DFT results

According to r2SCAN ΔSCF on r2SCAN+rVV10 geometries, a Ru atom (in a molecule with no bond to the surface; bonded to 10 C) of intact adsorbed (benzene)(1,3-cyclohexadiene)ruthenium on hydroxylated alpha-phase Al2O3 (0001) with 15.3 × 10¹⁴ bridging OH groups per cm² (at a coverage of 0.73/nm²) (remark: not checked against measurements; less sure for a transition metal in a compound) has a core-level Ru 3d5/2 binding-energy shift (relative to Ru bonded to 10 C in gaseous Ru(C6H6)(chd)) of -0.92 eV, an initial-state part of the Ru 3d5/2 shift (relative to Ru bonded to 10 C in gaseous Ru(C6H6)(chd)) of -0.23 eV and a final-state (screening) part of the Ru 3d5/2 shift (relative to Ru bonded to 10 C in gaseous Ru(C6H6)(chd)) of -0.69 eV.
According to HSE06 ΔSCF on r2SCAN+rVV10 geometries, a Ru atom (bonded to 4 O, and to As of the surface) of intact adsorbed RuO4 on bare, unpassivated (110) GaAs (at a coverage of 0.74/nm²) (remark: not checked against measurements; partly dissociated, with a bond stretched by over 18%; a bond of the surface opens; less sure, as electrons probably drifted into a level that the hole pulls down; less sure for a transition metal in a compound) has a Ru 3d5/2 chemical shift referenced to the ruthenium atom bonded to 4 O in the free RuO4 molecule of -7.41 eV.